Simulation summary

- amorphous In-Ga-Zn-O (In:Ga:Zn = 1:3:6), O atom (bonded to 4 Zn; 3.06 Å from the defect) at an O vacancy (charge 0; the missing O was bonded to 1 Ga and 3 Zn; nearest metals Zn at 1.5 Å, Zn at 1.6 Å, Zn at 1.9 Å, Ga at 2.6 Å and Zn at 3.1 Å): HSE06 on r2SCAN geometries (remark: such values missed their lab check; a learned potential made the glass; includes a lasting rearrangement of the glass) C_Q (e²qQ/h) of ¹⁷O -2.49 MHz
- HF-induced Si–H bond breaking in the silicon model cluster Si(SiH₃)₂(OH)–H in water, with 3 extra explicit water molecules and 1 M etchant, via an associative route: r2SCAN-D4/SMD//B3LYP-D4 (remark: this method missed its lab check) Gibbs free energy of the reactant complex relative to the separated reactants at 25 °C 16.4 kJ/mol, ΔG of the adduct intermediate with respect to the separate reactants at 25 °C 55.8 kJ/mol, Gibbs free energy ΔG at 25 °C of the second transition state, in which the Si–H bond breaks and hydrogen is transferred, referenced to infinitely separated reactants 48.6 kJ/mol, ΔG of the product complex vs. separated reactants (25 °C) -69.4 kJ/mol
- H₂O* + I* → HI* + OH* on Al-terminated θ-CuAl₂(001): harmonic transition-state theory on RPBE//rev-vdW-DF2 log10 of the forward rate constant in site⁻¹ s⁻¹ at 200 °C and unit coverages 4.9, log10 of the forward rate constant in site⁻¹ s⁻¹ at 300 °C and unit coverages 6.2, log10 of the forward rate constant in site⁻¹ s⁻¹ at 400 °C and unit coverages 7.1, log10 of the backward rate constant in site⁻¹ s⁻¹ at 300 °C and unit coverages 9.7
- gaseous Ta(O)H(OiPr), name: hydrido(isopropoxo)oxotantalum: ωB97M-V//ωB97X-D3(BJ) (remark: not checked against measurements) adiabatic ionisation energy 7.33 eV